Calculated properties

## PdAu$_{2}$AgIn$_{2}$ (No. 160)
DFT (r2SCAN) results
unit-cell parameter a: 4.190 Å
lattice parameter c: 25.18 Å
D$_{calc}$: 10.90 g/cm3
⟨d$_{NN}$⟩: 2.763 Å

## NbVBr$_{6}$ (No. 225), at p = 1 GPa
DFT (r2SCAN) results
unit-cell parameter a: 10.27 Å
D$_{calc}$: 3.825 g/cm3
⟨d$_{NN}$⟩: 2.551 Å
shortest center-to-vertex distance in the V coordination polyhedron: 2.587 Å
distance from vanadium to the furthest atom in its first coordination sphere: 2.587 Å
volumetric strain: -2.685 %

## CoPd$_{2}$PtTe$_{6}$ (No. 148), at p = 2 GPa
DFT (r2SCAN) results
unit-cell parameter a: 6.906 Å
lattice parameter c: 16.45 Å
D$_{calc}$: 9.034 g/cm3
⟨d$_{NN}$⟩: 2.601 Å
shortest center-to-vertex distance in the Co coordination polyhedron: 2.555 Å
distance from cobalt to the furthest atom in its first coordination sphere: 2.555 Å

## SbGa3Se4Te2 (Cm), +1.6% uniaxial strain along [100]
DFT (r2SCAN) results
unit-cell parameter a: 13.69 Å
unit cell dimension b: 3.981 Å
lattice parameter c: 12.98 Å
D$_{calc}$: 4.960 g/cm3
⟨d$_{NN}$⟩: 2.466 Å
shortest center-to-vertex distance in the Ga coordination polyhedron: 2.381 Å

## ordered BCl$_{0.5}$Br$_{2.5}$ (No. 6), at p = 1 GPa
HSE06+D3 results
unit-cell parameter a: 6.291 Å
unit cell dimension b: 6.708 Å
lattice parameter c: 6.318 Å
D$_{calc}$: 3.276 g/cm3
⟨d$_{NN}$⟩: 1.849 Å
shortest center-to-vertex distance in the B coordination polyhedron: 1.726 Å

## KLiZn$_{3}$O$_{4}$ (No. 8), +0.5% equibiaxial strain in (001)
DFT (r2SCAN) results
unit-cell parameter a: 11.58 Å
unit cell dimension b: 3.338 Å
lattice parameter c: 8.096 Å
D$_{calc}$: 4.576 g/cm3
⟨d$_{NN}$⟩: 2.030 Å
shortest center-to-vertex distance in the K coordination polyhedron: 2.817 Å

## Ir$_{5}$Ni$_{2}$ (No. 139), at p = 2 GPa
DFT-PBEsol results
unit-cell parameter a: 2.693 Å
lattice parameter c: 25.06 Å
D$_{calc}$: 19.70 g/cm3
⟨d$_{NN}$⟩: 2.574 Å
mean bond length between the Ir site and its 12 nearest neighbours: 2.676 Å

## C$_{10}$H$_{16}$N$_{4}$O$_{4}$ (No. 14), at p = 3 GPa
r2SCAN+D3(BJ) results
unit-cell parameter a: 4.728 Å
unit cell dimension b: 21.83 Å
lattice parameter c: 6.879 Å
D$_{calc}$: 1.545 g/cm3
⟨d$_{NN}$⟩: 1.113 Å
shortest center-to-vertex distance in the N coordination polyhedron: 1.029 Å

## Ag$_{2}$Bi$_{2}$ZrO$_{4}$Se$_{2}$ (No. 139)
DFT (r2SCAN) results
unit-cell parameter a: 3.832 Å
lattice parameter c: 24.92 Å
D$_{calc}$: 8.594 g/cm3
⟨d$_{NN}$⟩: 2.455 Å
shortest center-to-vertex distance in the O coordination polyhedron: 2.281 Å
distance from oxygen to the furthest atom in its first coordination sphere: 2.710 Å

## TaCo$_{8}$ (No. 139), treated as non-magnetic
DFT-PBEsol results
unit-cell parameter a: 7.445 Å
lattice parameter c: 3.475 Å
D$_{calc}$: 11.25 g/cm3
⟨d$_{NN}$⟩: 2.399 Å

## Fe$_{6}$CoPt$_{2}$Ni (No. 99)
DFT (r2SCAN) results
unit-cell parameter a: 2.763 Å
lattice parameter c: 16.36 Å
D$_{calc}$: 11.20 g/cm3
⟨d$_{NN}$⟩: 2.524 Å
shortest center-to-vertex distance in the Ni coordination polyhedron: 2.451 Å

## LaAu$_{2}$Zn$_{2}$ (No. 139)
DFT (r2SCAN) results
unit-cell parameter a: 4.153 Å
lattice parameter c: 12.09 Å
D$_{calc}$: 10.56 g/cm3
⟨d$_{NN}$⟩: 2.755 Å

## In$_{2}$Al$_{4}$As$_{5}$Sb (No. 156), at p = 8 GPa
hybrid DFT (HSE06) results
unit-cell parameter a: 4.033 Å
lattice parameter c: 19.83 Å
D$_{calc}$: 4.959 g/cm3
⟨d$_{NN}$⟩: 2.431 Å
shortest center-to-vertex distance in the Al coordination polyhedron: 2.372 Å
distance from aluminum to the furthest atom in its first coordination sphere: 2.528 Å

## C$_{9}$H$_{5}$N (No. 2), at p = 1 GPa
r2SCAN+D3(BJ) results
unit-cell parameter a: 3.630 Å
unit cell dimension b: 8.559 Å
lattice parameter c: 10.09 Å
D$_{calc}$: 1.407 g/cm3
⟨d$_{NN}$⟩: 1.147 Å
shortest center-to-vertex distance in the C coordination polyhedron: 1.080 Å

## Fe4As3PSe4 (P1), P1 order with 50% unlike pairs
hybrid DFT (HSE06) results
unit-cell parameter a: 5.804 Å
unit cell dimension b: 5.796 Å
lattice parameter c: 5.846 Å
D$_{calc}$: 7.302 g/cm3
⟨d$_{NN}$⟩: 2.308 Å

## Pd$_{3}$Ni$_{3}$GeSi$_{5}$ (No. 99), uniaxially strained by -2.4% along [110]
DFT (r2SCAN) results
unit-cell parameter a: 3.237 Å
lattice parameter c: 14.79 Å
D$_{calc}$: 7.593 g/cm3
⟨d$_{NN}$⟩: 2.361 Å
shortest center-to-vertex distance in the Ni coordination polyhedron: 2.282 Å
distance from nickel to the furthest atom in its first coordination sphere: 2.857 Å

## PtPd$_{2}$Zn$_{6}$ (No. 12)
DFT (r2SCAN) results
unit-cell parameter a: 8.934 Å
unit cell dimension b: 3.871 Å
lattice parameter c: 7.996 Å
D$_{calc}$: 10.54 g/cm3
⟨d$_{NN}$⟩: 2.573 Å
conventional-cell β: 114.2 degrees

## Rh5Ni2 (I4/mmm), at 6 GPa
DFT-PBEsol results
unit-cell parameter a: 2.642 Å
lattice parameter c: 24.84 Å
D$_{calc}$: 12.11 g/cm3
⟨d$_{NN}$⟩: 2.539 Å
shortest center-to-vertex distance in the Rh coordination polyhedron: 2.522 Å
distance from rhodium to the furthest atom in its first coordination sphere: 2.657 Å

## Ti$_{7}$Fe$_{4}$Co$_{2}$ (No. 12), at p = 3 GPa
DFT-PBEsol results
unit-cell parameter a: 8.438 Å
unit cell dimension b: 4.778 Å
lattice parameter c: 8.771 Å
D$_{calc}$: 6.715 g/cm3
⟨d$_{NN}$⟩: 2.447 Å
shortest center-to-vertex distance in the Fe coordination polyhedron: 2.337 Å

## TaNi$_{2}$P$_{2}$ (No. 164)
DFT (r2SCAN) results
unit-cell parameter a: 3.665 Å
lattice parameter c: 5.755 Å
D$_{calc}$: 8.937 g/cm3
⟨d$_{NN}$⟩: 2.256 Å

## Ca2AgBiSe4 (P2/m)
DFT (r2SCAN) results
unit-cell parameter a: 7.186 Å
unit cell dimension b: 4.204 Å
lattice parameter c: 7.266 Å
D$_{calc}$: 5.723 g/cm3
⟨d$_{NN}$⟩: 2.945 Å
conventional-cell β: 109.5 degrees

## CaFeIrGe2 (F222), I-4m2 order
DFT (r2SCAN) results
unit-cell parameter a: 5.733 Å
unit cell dimension b: 5.734 Å
lattice parameter c: 10.70 Å
D$_{calc}$: 8.183 g/cm3
⟨d$_{NN}$⟩: 2.595 Å

## Mn$_{12}$Ge$_{5}$ (No. 155)
DFT-PBEsol results
remark: doubtful
unit-cell parameter a: 6.762 Å
lattice parameter c: 15.49 Å
D$_{calc}$: 8.303 g/cm3
⟨d$_{NN}$⟩: 2.396 Å

## Ti$_{2}$Mo$_{5}$Co (No. 47)
DFT-PBEsol results
unit-cell parameter a: 3.112 Å
unit cell dimension b: 4.368 Å
lattice parameter c: 8.634 Å
D$_{calc}$: 8.977 g/cm3
⟨d$_{NN}$⟩: 2.617 Å
shortest center-to-vertex distance in the Co coordination polyhedron: 2.590 Å

## ordered InP$_{0.6}$Sb$_{0.4}$ (No. 44)
DFT (r2SCAN) results
unit-cell parameter a: 4.355 Å
unit cell dimension b: 21.88 Å
lattice parameter c: 6.129 Å
D$_{calc}$: 5.178 g/cm3
⟨d$_{NN}$⟩: 2.608 Å
shortest center-to-vertex distance in the In coordination polyhedron: 2.552 Å

## Zr4MoN4 (I4/m), -1.5% biaxial strain in the (001) plane
DFT (r2SCAN) results
unit-cell parameter a: 6.965 Å
lattice parameter c: 4.616 Å
D$_{calc}$: 7.665 g/cm3
⟨d$_{NN}$⟩: 2.198 Å
shortest center-to-vertex distance in the Zr coordination polyhedron: 2.197 Å
distance from zirconium to the furthest atom in its first coordination sphere: 2.308 Å

## Hg$_{3}$Zn$_{3}$SSe$_{5}$ (No. 156), +2.4% equibiaxial strain in (0001)
DFT (r2SCAN) results
unit-cell parameter a: 4.238 Å
lattice parameter c: 20.29 Å
D$_{calc}$: 6.445 g/cm3
⟨d$_{NN}$⟩: 2.527 Å
shortest center-to-vertex distance in the Zn coordination polyhedron: 2.461 Å
distance from zinc to the furthest atom in its first coordination sphere: 2.549 Å

## Nb4CoPtAl6 (P-3m1), -1.6% biaxial strain in the (0001) plane
DFT (r2SCAN) results
unit-cell parameter a: 5.073 Å
lattice parameter c: 7.967 Å
D$_{calc}$: 7.364 g/cm3
⟨d$_{NN}$⟩: 2.579 Å
shortest center-to-vertex distance in the Al coordination polyhedron: 2.423 Å
distance from aluminum to the furthest atom in its first coordination sphere: 2.996 Å

## Bi$_{3}$SbS$_{2}$Te$_{4}$ (No. 160), -1.2% equibiaxial strain in (0001)
HSE06+D3 results
unit-cell parameter a: 4.157 Å
lattice parameter c: 61.31 Å
D$_{calc}$: 7.183 g/cm3
⟨d$_{NN}$⟩: 2.944 Å
shortest center-to-vertex distance in the Te coordination polyhedron: 2.992 Å
distance from tellurium to the furthest atom in its first coordination sphere: 3.231 Å

## NbWTi₄Si₂C₈ (Pm)
DFT (r2SCAN) results
unit-cell parameter a: 5.790 Å
unit cell dimension b: 3.256 Å
lattice parameter c: 10.59 Å
D$_{calc}$: 5.162 g/cm3
⟨d$_{NN}$⟩: 1.961 Å
conventional-cell β: 91.31 degrees

## Pd$_{3}$In$_{2}$Sn$_{3}$ (No. 166), at p = 20 GPa
DFT (r2SCAN) results
unit-cell parameter a: 6.131 Å
lattice parameter c: 12.86 Å
D$_{calc}$: 10.77 g/cm3
⟨d$_{NN}$⟩: 2.780 Å
shortest center-to-vertex distance in the In coordination polyhedron: 2.780 Å
distance from indium to the furthest atom in its first coordination sphere: 2.780 Å

## Ti$_{3}$Cr$_{2}$C$_{2}$N$_{3}$ (No. 107), at p = 12 GPa
DFT-PBEsol results
unit-cell parameter a: 2.908 Å
lattice parameter c: 20.61 Å
D$_{calc}$: 5.973 g/cm3
⟨d$_{NN}$⟩: 2.030 Å
shortest center-to-vertex distance in the Ti coordination polyhedron: 2.040 Å
distance from titanium to the furthest atom in its first coordination sphere: 2.125 Å